Simulation summary

r2SCAN+rVV10 run on SiC(110) (F-43m)/CaF2(110) finished: work of separation = 1.22 J/m², shortest distance across = 1.70 Å, interface dipole = 3.24 eV
r2SCAN+rVV10 with HSE06 band edges run on P-3m1 CaCd2Sb2(0001) on F-43m InP(110) finished: valence offset (film less substrate) = 0.966 eV, conduction offset (film less substrate) = 0.163 eV
r2SCAN+rVV10 run on Fe3C(011)/Cu(100), lattice match 2 finished: work of separation = 3.00 J/m², shortest distance across = 2.14 Å, contact potential = -0.592 eV
r2SCAN+rVV10 with HSE06 band edges run on HfO2(110) (polar orthorhombic hafnia structure)–Rh(111) interface finished: electron barrier = 3.24 eV
r2SCAN run on Ag(Ge) alloy at 850 K finished: free energy of segregation to grain boundaries = -0.226 eV, segregation energy at the deepest site = -0.431 eV, volume added per dissolved atom = 0.09 Å³
r2SCAN+rVV10 run on rhombohedral MoS2(0001)/GaAs(111)B, lattice match 2 finished: work of separation = 0.376 J/m², shortest distance across = 2.46 Å, interface dipole = -0.160 eV
r2SCAN run on Cu in contact with ZnSe(110) finished: interface energy = 1.22 J/m²
r2SCAN+rVV10 with HSE06 band edges run on R-3m KLaO2(0001) on Fm-3m CeO2(111) finished: valence offset (film less substrate) = 1.97 eV, conduction offset (film less substrate) = 3.62 eV